r2SCAN meta-GGA run on wz-AlN:Zn,Ti with 8.33% Zn and 8.33% Ti as percentages of all cation sites, film orientation (0001), +1% biaxial strain, single quasi-random Al40Zn4Ti4N48 supercell, mono-domain (remark: not checked against measurements) finished: stiffness coefficient C11 = 356 GPa, stiffness coefficient C12 = 129 GPa, stiffness coefficient C13 = 112 GPa, stiffness coefficient C33 = 304 GPa, stiffness coefficient C44 = 114 GPa